Simulation summary

4H-carborundum, (P_C–Be_Si) defect complex, 4H polytype, charge 0, spin 1/2, on the hexagonal site of Si and the quasi-cubic site of C, about C1 symmetry, nucleus: C with 1 Be at 1.81 Å and 3 Si at 1.85 to 1.86 Å, 3.0 Å from the atom with the most spin by r²SCAN on HSE06 geometries (remark: in a test radical the isotropic part was over 25% off the all-electron value) => carbon-13 contact hyperfine coupling 10.2 MHz, anisotropic ¹³C HFC A_aniso (A∥ = A_iso + 2A_aniso) 6.16 MHz